Calculated properties

According to r2SCAN+rVV10, ZnBaOTe [P3m1, No. 156] has an enthalpy of formation of -1.86 eV atom⁻¹.
According to LDA, ordered Ga0.25Al0.75Sb0.25As0.75 [Pmm2, No. 25] has an enthalpy of formation of -0.37 eV atom⁻¹.
According to OFR2, SnGaV4C2 [P-6m2, No. 187] has an enthalpy of formation of -0.49 eV atom⁻¹.
At the HSE06 level, RhMo3 [Immm, No. 71] shows an enthalpy of formation of 0.11 eV atom⁻¹.
At the r2SCAN+SOC level, Ba2N2H [C2/c, No. 15] shows an enthalpy of formation of -0.68 eV atom⁻¹.
According to r2SCAN, ordered HgS0.625Te0.375 [P3m1, No. 156] has an enthalpy of formation of -0.18 eV atom⁻¹.
At the optB88-vdW level, Zn7STe6 [R-3m, No. 166] (remark: doubtful: it includes the strain energy of another functional's geometry) shows an enthalpy of formation of -0.17 eV atom⁻¹.
According to r2SCAN, Sn2Cu2Ni3Co [Fmmm, No. 69] has an enthalpy of formation of 0.00 eV atom⁻¹.
At the r2SCAN+D3(BJ) level, AlGa5P3As3 [P3m1, No. 156] shows an enthalpy of formation of -0.51 eV atom⁻¹.
According to PBEsol, SnIn2CdN4 [I-42m, No. 121] has an enthalpy of formation of 0.08 eV atom⁻¹.
According to SCAN, Li2TeIBr5 [Cm] (remark: doubtful: it includes the strain energy of another functional's geometry) has an enthalpy of formation of -1.11 eV atom⁻¹.
At the rVV10 level, VSnS3Se [P3m1, No. 156] shows an enthalpy of formation of -0.43 eV atom⁻¹.
According to r2SCAN+SOC, ordered Cd0.5Mg0.5S0.25Te0.75 [P3m1, No. 156] has an enthalpy of formation of -0.88 eV atom⁻¹.
According to WC, ordered In0.6Al0.4As0.4P0.6 [Imm2, No. 44] (remark: doubtful: it includes the strain energy of another functional's geometry) has an enthalpy of formation of -0.32 eV atom⁻¹.
At the HSE06 level, Al5CoMo [P4/mmm, No. 123] shows an enthalpy of formation of -0.23 eV atom⁻¹.
In experiments on SnTe (Fm-3m), the formation enthalpy is -61.9 kJ/mol (298.15 K). At the HSE06 level, SnTe [P3m1, No. 156] (remark: doubtful: it includes the strain energy of another functional's geometry) shows an enthalpy of formation of -0.20 eV atom⁻¹.
According to SevenNet-0 (machine-learned potential), Y2MgSiO6 [I4/m, No. 87] has an enthalpy of formation of -3.12 eV atom⁻¹.
According to PET-OMAD-S (machine-learned potential), GaIn2BSb2As2 [Pmm2, No. 25] has an enthalpy of formation of 0.09 eV atom⁻¹.
According to PBEsol, CoRhP [P4/nmm, No. 129] has an enthalpy of formation of -0.73 eV atom⁻¹.
At the AM05 level, In6N3PAs2 [P31m] (remark: doubtful: it includes the strain energy of another functional's geometry) shows an enthalpy of formation of 0.14 eV atom⁻¹.
At the PBEsol+D3(BJ) level, ordered Cu2GeSe0.5S0.5Te2 [Cm, No. 8] (remark: doubtful: it includes the strain energy of another functional's geometry) shows an enthalpy of formation of -0.06 eV atom⁻¹.
At the PET-MAD-S 1.6 (machine-learned potential) level, HfTi2Pt4Bi4 [I-42m] shows an enthalpy of formation of -0.58 eV atom⁻¹.
At the rev-vdW-DF2 level, ordered Hf0.5Ti0.5SeTe [P3m1, No. 156] shows an enthalpy of formation of -1.02 eV atom⁻¹.
At the PET-OMat-S (machine-learned potential) level, Ta2P [P-62m] shows an enthalpy of formation of -0.61 eV atom⁻¹.
At the MACE-MPA-0 (machine-learned potential) level, ordered Ba0.5Sr0.5TaO3 [P4/mmm, No. 123] shows an enthalpy of formation of -3.00 eV atom⁻¹.
According to PBEsol, BiFr4AsP4 [Fmm2, No. 42] has an enthalpy of formation of -0.33 eV atom⁻¹.
At the WC level, Ga3NiSc3Si2 [P-62m, No. 189] shows an enthalpy of formation of -0.73 eV atom⁻¹.
At the MS0 level, CuIrWV [Pmmm, No. 47] shows an enthalpy of formation of -0.15 eV atom⁻¹.
At the LDA level, ZnZrSi [P-6m2, No. 187] shows an enthalpy of formation of -0.62 eV atom⁻¹.
According to PET-OMat-S (machine-learned potential), Nb4N2SnS [P-6m2, No. 187] has an enthalpy of formation of -0.74 eV atom⁻¹.
According to HSE06, TaCu3S3Te [R3m, No. 160] has an enthalpy of formation of -0.68 eV atom⁻¹.
At the SCAN+rVV10 level, AgYBaTe3 [Cmcm, No. 63] (remark: doubtful: it includes the strain energy of another functional's geometry) shows an enthalpy of formation of -1.43 eV atom⁻¹.